Computed values

We ran r2SCAN+rVV10 shifted to the HSE06 gap on ordered AuI0.75Cl0.25 in Cmm2 and found that its theoretical absorption onset energy minus bandgap is 0.75 eV, its lowest photon energy with direct absorption coefficient α_dir ≥ 10 μm⁻¹ is 3.23 eV, its α_direct at λ = 589 nm is 0.00 per μm and its ideal PCE at 0.5 μm absorber thickness (direct transitions only) is 6.2 %. When rhombohedral AlF3 is calculated with DFT-HSE06, the theoretical direct gap E_g^dir is 10.52 eV and the bandgap calculated with spin–orbit coupling (SOC) is 10.51 eV. Experimentally, it has a band gap of 11.0 eV (approximate value). When TiCoPt2 in I4/mmm is calculated with DFT-r2SCAN, the main component V_zz of the EFG tensor at Ti is -1.39 ×10²¹ V/m², the asymmetry parameter of the electric field gradient at Ti is 0.00, the absolute value of eQV_zz/h at the titanium nucleus is 8.31 MHz, the highest Ti NQR frequency is 1.78 MHz, the main component V_zz of the EFG tensor at Co is -4.53 ×10²¹ V/m² and the asymmetry parameter of the electric field gradient at Co is 0.00. When ZnAl4S7 in Pmn21 is calculated with r2SCAN+rVV10 shifted to the HSE06 gap, the a-axis refractive index at 589 nm is 2.15, the refractive index for 589 nm light polarised parallel to the b-axis is 2.08 and the refractive index along the c axis at 589 nm is 2.14. We ran DFT-r2SCAN on LaPtCuSn2 in P4/nmm and found that its real part of the dielectric function at 633 nm is 1.3 and its Im(ε) at 633 nm is 17. When LiLaAmSbO6 in P-1 is calculated with DFT-r2SCAN, the theoretical direct gap E_g^dir is 0.55 eV and the bandgap calculated with spin–orbit coupling (SOC) is 0.35 eV. When HgUO2(TeO3)2 in C2/m is calculated with r2SCAN+rVV10, the hole effective mass m_h* at 29° from the (001) normal is 0.74 m_0, the hole effective mass at 10° from [10−1] is 2.0 m_0 and the m*_h,b is 2.1 m_0. We ran DFT-r2SCAN on Ti5Ga3 in I4/mcm (remark: metallic, and in good metals electrons carry most of the heat) and found that its B/G is 1.66, its longitudinal acoustic velocity is 6.23 km/s, its transverse sound velocity is 3.60 km/s, its mean acoustic wave velocity is 4.00 km/s, its Debye characteristic temperature is 470 K and its minimum phonon thermal conductivity is 1.2 W m⁻¹ K⁻¹.